* Sc3AsS2 [C2/m], P substituting for As, 1 in 5: DFT-HSE06 substitutional energy -0.48 eV
* K₃TaSe₂Po₂ [#42], substitutional W on the Ta site, 1 of 4 replaced: r2SCAN+rVV10 (remark: doubtful: it includes the strain energy of another functional's geometry) substitutional energy 2.31 eV
* Au8In3 [C2/m], Cd substituting for In (next to 11 Au and 1 In), 1 in 9: DFT-r2SCAN substitutional energy -0.10 eV
* MnRu₄Ge₃ [#139], substitutional Sb on the Ge site (14-fold site), 1 of 12 replaced: PET-OMat-S (machine-learned potential) substitutional energy 0.99 eV
* Te [Pm-3m], In substituting for Te, 1 in 64: r2SCAN+rVV10 (remark: doubtful: the k-mesh, or the interpolation on it, may be too coarse) substitutional energy -0.72 eV
* epsilon-gallium(II) selenide, substitutional Li on the Se site (site 1 of 2), 1 of 16 replaced: r2SCAN+D3(BJ)-ATM (remark: doubtful) substitutional energy 2.37 eV
* BaAl2Ge2 [I4/mmm], Sn substituting for Ge, 1 in 10: SevenNet-0 (machine-learned potential) (remark: doubtful: it relaxed to a cell whose proportions differ from the given one's by over 8%) substitutional energy 0.22 eV
* CoAl₁₁ [#164], substitutional Ga on the Co site, 1 of 4 replaced: MACE-MPA-0 (machine-learned potential) substitutional energy 1.22 eV
* Ba₂Zn₃In₂ [#12], substitutional Ga on the Zn site (4-fold site), 1 of 12 replaced: BEEF-vdW (remark: doubtful: it includes the strain energy of another functional's geometry) substitutional energy -0.37 eV
* Pb2SnSTe2 [P-3m1], Se substituting for S, 1 in 4: DFT-r2SCAN substitutional energy -0.03 eV
* ordered SrMg₀.₅Zn₀.₅ [#160], substitutional Ca on the Mg site, 1 of 7 replaced: DFT-PBEsol substitutional energy 0.69 eV
* Cu₂PS₄ [#121], substitutional Sb on the P site, 1 of 8 replaced: SevenNet-l3i5 (machine-learned potential) substitutional energy 1.03 eV
* fluorite-type CoSi2 [Fm-3m], W substituting for Si, 1 in 16: DFT-HSE06 substitutional energy 1.17 eV
* Hf₃Co₂Cu [#123], substitutional Pd on the Cu site, 1 of 4 replaced: r2SCAN+rVV10 (remark: doubtful: it includes the strain energy of another functional's geometry) substitutional energy -3.40 eV
* cinnabar-type mercuric selenide [#154], substitutional Ni on the Hg site, 1 of 12 replaced: DFT-HSE06 (remark: doubtful: it includes the strain energy of another functional's geometry) substitutional energy 0.77 eV
* Ni3ZnC [Pm-3m], Si substituting for C, 1 in 8: DFT (LDA) (remark: doubtful: it includes the strain energy of another functional's geometry) substitutional energy 0.53 eV